tetragonal (P42/nmc) ZrO2 with Ti on 12.5% of the cation sites, stress-free, one quasi-random Zr28Ti4O64 cell / DFT (LDA) (remark: the same calculation in r2SCAN+rVV10 missed its lab check) / direction-averaged clamped-strain static permittivity 51.6 / smallest principal static relative permittivity, strain-clamped 20.8 / middle eigenvalue of the static dielectric tensor at fixed strain 60.4 / highest principal component of the static clamped-strain permittivity 73.7
Ba-doped m-HfO2 (P21/c), 3.12 cat% Ba, with 1.56% compensating O vacancies, fully relaxed, single Hf31BaO63 SQS / DFT (PBEsol) / direction-averaged clamped-strain static permittivity 18.6 / smallest principal static relative permittivity, strain-clamped 15.4 / middle eigenvalue of the static dielectric tensor at fixed strain 19.7 / highest principal component of the static clamped-strain permittivity 20.7
tetragonal HfO2 in P42/nmc with Y at 6.25% and Sc at 6.25% of the cation sites and O vacancies at 3.12% of the O sites for charge neutrality, fully relaxed, single Hf28Y2Sc2O62 SQS / hybrid DFT (HSE06) (remark: the same calculation in r2SCAN+rVV10 missed its lab check; the tetragonal cell is distorted, and is tetragonal only on average) / direction-averaged clamped-strain static permittivity 25.5 / smallest principal static relative permittivity, strain-clamped 21.5 / middle eigenvalue of the static dielectric tensor at fixed strain 26.7 / highest principal component of the static clamped-strain permittivity 28.4
monoclinic (P21/c) ZrO2 with Al on 6.25% of the cation sites, Y on 6.25% of the cation sites and compensating vacancies on 3.12% of the O sites, stress-free, one quasi-random Zr28Al2Y2O62 cell / DFT (PBEsol) / direction-averaged clamped-strain static permittivity 19.9 / smallest principal static relative permittivity, strain-clamped 17.1 / middle eigenvalue of the static dielectric tensor at fixed strain 20.7 / highest principal component of the static clamped-strain permittivity 21.8